According to HSE06, B2NP in R3m has a computed energy band gap of 1.0 eV.
At the HISS level, silver indium germanide (Ag3In2Ge) in P6/mmm shows an average DOS within approximately ±0.2 eV of the Fermi level of 0.348 states/eV per atom.